We ran r2SCAN+rVV10 on cubic Cs2AgAu (Fm-3m) and found that its magnetic moment per atom is 0.0 μ_B/atom.

When trigonal trimagnesium diphosphide (P-3m1) is calculated with r2SCANh, the static k value is 20.

We ran PBE0 on cubic Mg2Ti3O8 (P4_332) and found that its calculated bandgap is 6.0 eV.

We ran r²SCAN on hexagonal TiW3P4 (P-6m2) and found that its magnetic moment per atom is 0.0 μ_B/atom.

When orthorhombic ScNi2CuBe2 (Cmmm) is calculated with r²SCAN, the phonon-limited resistivity at 300 K along the most conductive direction (r2SCAN) is 8.05 micro-ohm cm, the resistivity anisotropy ρ_max/ρ_min (r2SCAN) is 2.31, the ρph(77 K) from Ziman's formula with r2SCAN is 1.29 micro-ohm cm, the temperature coefficient of the phonon-limited resistivity at 300 K in r2SCAN is 0.408 % per K, the Drude relaxation time at 300 K (r2SCAN) is 13.8 fs and the Drude plasma frequency calculated with r2SCAN is 5.44 eV.

We ran PBEsol with the coupling to phonons on cubic LaRhSi (P2_13) and found that its electronic specific heat coefficient γ is 3.01 mJ/(mol K²).

When trigonal CrNiSb2 (P-3m1) is calculated with r2SCAN, Reuss's bound at 300 K, the r2SCAN-calculated K_Reuss at 300 K is 84.3 GPa.

We ran HSE06 on rhombohedral CdAlSbSe (R3m) and found that its calculated bandgap is 1.3 eV.

When triclinic InV7O18 (P1) is calculated with r2SCAN+U, the ΔEf is -2.3 eV atom⁻¹.

We ran r²SCAN on hexagonal La2CuSiSe (P6_3/mmc) and found that its crystallographic density Dx is 6.12 g/cm3, its ΔE vs. competing phases is -49 meV per atom, its cohesive energy of the solid is 5.16 eV atom⁻¹ and its density of states at the Fermi level is 0.53 per eV per atom.

We ran Boltzmann equation in r2SCAN on orthorhombic La4BiO4I (Cmmm) (temperature: 300) and found that its average lattice thermal conductivity at 300 K from the Boltzmann transport equation with r2SCAN is 4.17 W/m·K, its minimum over directions of the lattice thermal conductivity κl at 300 K from r2SCAN Boltzmann transport is 2.40 W/m·K, its κL,max/κL,min at 300 K (r2SCAN, BTE) is 2.22, its r2SCAN Boltzmann-equation mean phonon linewidth relative to frequency at 300 K is 1.90 % and its wave-like tunneling fraction of the lattice thermal conductivity at 300 K from the Boltzmann transport equation with r2SCAN is 4.00 %.

We ran Boltzmann equation in PET-MAD, on a structure that the potential relaxed and DFT didn't on BeGa2GeN4 (I-4) (temperature: 300) and found that its Tr(κL)/3 at 300 K (BTE, ML interatomic potential) is 72.13 W/m·K, its highest principal lattice thermal conductivity at 300 K from the Peierls–Boltzmann equation with a machine-learned force field is 74.48 W/m·K, its smallest principal value of the MLIP-based BTE lattice thermal conductivity tensor at 300 K is 67.45 W/m·K, its MLIP-based Boltzmann-transport lattice thermal conductivity anisotropy (highest/lowest direction) at 300 K is 1.10, its directionally averaged lattice thermal conductivity κL of the isotopically pure crystal at 300 K from the phonon BTE with an ML potential is 82.28 W/m·K and its avg. phonon linewidth/frequency (300 K, BTE, ML potential) is 0.27 %.

When orthorhombic TiBeSi (Pnma) (spin-orbit: if heavy) is calculated with r²SCAN, the line resistivity at 8 nm linewidth and 300 K (square cross-section, r2SCAN with any spin-orbit coupling correction) is 38.7 micro-ohm cm.

We ran an independent-particle absorption spectrum (r2SCAN, shifted to HSE06's gap) on CuNb2HSe2S2 (Pmma) and found that its calculated optical absorption edge minus bandgap is 0.85 eV, its birefringence at 589 nm is 0.757 and its refractive index n (λ = 589 nm) is 4.21.

When tetragonal SrCuPF (P4/nmm) is calculated with r²SCAN, the V/N is 17 Å^3/atom.

When monoclinic Ag2Co2In(PO4)3 (C2/c) is calculated with r2SCAN+U, the shear modulus is 48 GPa and the Young's modulus is 127 GPa.